{"formula": "W4Se3Te5", "sg": "P3m1", "case": "I substituting for Te (site 3 of 5), 1 in 15", "xc": "HSE06", "calculated widest gap near the Fermi level [eV]": 0.669, "calculated gap between filled and empty levels [eV]": 0.000}
{"formula": "ScBiSb2Se6", "sg": "Cm, no. 8", "xc": "r²SCAN+rVV10", "mean electron mass [electron masses]": 0.34}